| crystal | space group | theory | energy of formation [eV/atom] |
|---|---|---|---|
| monoclinic GaAlInP$_3$ | Cm | DFT-PBE | -0.40 |